Calculated properties

compound, case, theory, remark, result
Si(100)-(2×1) with the dangling bond of every dimer atom saturated by one F, "surface F atom (bonded to Al of the adsorbate; 0.7 Å below the adsorbate-free surface's top heavy atom) beside reacted AlCl3 (split into AlCl2F (with F from the slab, on F) and Cl (on Si)), adsorbed at a surface density of 0.85 × 10¹⁴ per cm²", HSE06 ΔSCF on r2SCAN+rVV10 geometries, "its lab check passed, but had no case like this; other products may be lower", fluorine 1s ionisation energy referred to the adsorbate-free surface's vacuum level after calibration against a single measured line 691.06 eV
gaseous InCl3(CO)⁺, "doublet, cation of: carbonyltrichloroindium", ωB97X-D3(BJ), -, length of the shortest bond between central In and ligand Cl 2.232 angstrom; longest centre–ligand distance r_max(In–Cl) 2.379 angstrom; In-C internuclear distance 2.434 angstrom; smallest C–In–Cl valence angle 97 degrees; widest C–In–Cl angle 104 degrees; smallest Cl–In–Cl valence angle 69 degrees